Q: What does r²SCAN+SOC give for a (110)-oriented BaPt3As surface (Cmcm) (slab thickness = 10.9 Å) (remark: doubtful: it includes the strain energy of another functional's geometry)?
A: The E_surf is 0.77 J/m2.

Q: What does DFT-r2SCAN give for a (001)-oriented ZrTiN surface (C2/m) (slab thickness = 4.9 Å)?
A: The E_surf is 1.87 J/m2.

Task: estimate the MEAM (force field) result for a (001)-oriented TiCo surface (Cmcm) (slab thickness = 6.0 Å).
Answer: E_surf 2.40 J/m2

Q: What does DFT-HSE06 give for the (100) surface of WMoC2 (Imm2) (4.3 Å film) (remark: doubtful: it includes the strain energy of another functional's geometry)?
A: The E_surf is 4.07 J/m2.

Q: What does DFT-PBEsol give for a (110)-oriented Zr2Sn surface (I4/mmm) (slab thickness = 13.1 Å)?
A: The E_surf is 1.49 J/m2.

Q: What does DFT-PBEsol give for a (11-20)-oriented RhCo5Ni surface (R3m) (slab thickness = 3.8 Å)?
A: The E_surf is 2.74 J/m2.

Q: What does vdW-DF3-opt1 give for a (11-20)-oriented TaCu2 surface (P6/mmm) (slab thickness = 10.5 Å) (remark: doubtful: it includes the strain energy of another functional's geometry)?
A: The E_surf is 2.55 J/m2.

Task: estimate the DFT (LDA) result for a (110)-oriented ScTiIrNi surface (F-43m) (slab thickness = 8.8 Å) (remark: doubtful: it includes the strain energy of another functional's geometry).
Answer: E_surf 1.95 J/m2

Q: What does r²SCAN+D3(BJ)-ATM give for a (100)-oriented Y3Sc7 surface (C2/m) (slab thickness = 8.3 Å) (remark: doubtful: it includes the strain energy of another functional's geometry)?
A: The E_surf is 1.35 J/m2.

Q: What does PET-OMat-S+D3(BJ) (machine-learned potential) give for the (010) surface of CuAl2Se3I (Cm) (5.8 Å film)?
A: The E_surf is 0.68 J/m2.

Task: estimate the SCAN+rVV10 result for a (0001)-oriented Mo3InS3 surface (P6_3/m) (slab thickness = 11.1 Å) (remark: doubtful: it includes the strain energy of another functional's geometry).
Answer: E_surf 1.15 J/m2

Task: estimate the DFT-r2SCAN result for the (11-20) surface of KLuO2 (R-3m) (6.7 Å film).
Answer: E_surf 1.23 J/m2

Q: What does DFT-HSE06 give for a (100)-oriented KNaGdTaO5 surface (P4/nmm) (slab thickness = 11.3 Å) (remark: doubtful: it includes the strain energy of another functional's geometry)?
A: The E_surf is 0.72 J/m2.

Q: What does DFT-PBEsol give for a (101)-oriented Ti4Ru5Si surface (P4/mmm) (slab thickness = 11.9 Å)?
A: The E_surf is 3.20 J/m2.

Task: estimate the DFT-r2SCAN result for the (100) surface of CrSnO4 (I-4m2) (7.6 Å film).
Answer: E_surf 0.88 J/m2

Task: estimate the DFT-PBEsol result for a (010)-oriented V5Mn6Si surface (Cmmm) (slab thickness = 18.0 Å) (remark: doubtful).
Answer: E_surf 3.53 J/m2

Task: estimate the BEEF-vdW result for the (100) surface of UCoP2 (P4/nmm) (5.5 Å film) (remark: doubtful: it includes the strain energy of another functional's geometry).
Answer: E_surf 1.61 J/m2

Q: What does mBEEF give for a (010)-oriented MgZn4Se4Te surface (Cm) (slab thickness = 8.2 Å) (remark: doubtful: it includes the strain energy of another functional's geometry)?
A: The E_surf is 0.34 J/m2.

Task: estimate the DFT-PBEsol result for a (110)-oriented MnGe4Se5 surface (I4) (slab thickness = 12.3 Å).
Answer: E_surf 0.34 J/m2

Q: What does DFT-r2SCAN give for a (010)-oriented TiAl2 surface (Pmmn) (slab thickness = 9.4 Å)?
A: The E_surf is 1.65 J/m2.

Task: estimate the DFT-r2SCAN result for a (100)-oriented Ca4PdIn surface (C2/c) (slab thickness = 8.5 Å).
Answer: E_surf 0.61 J/m2

Q: What does DFT-r2SCAN give for a (001)-oriented InNiO3 surface (Pnma) (slab thickness = 7.6 Å)?
A: The E_surf is 1.49 J/m2.

Q: What does DFT-HSE06 give for a (11-20)-oriented BaPtZn surface (P6_3/mmc) (slab thickness = 8.8 Å) (remark: doubtful: it includes the strain energy of another functional's geometry)?
A: The E_surf is 0.65 J/m2.

Q: What does DFT-HSE06 give for the (001) surface of Ba2SnTe3 (C2/c) (18.1 Å film)?
A: The E_surf is 0.27 J/m2.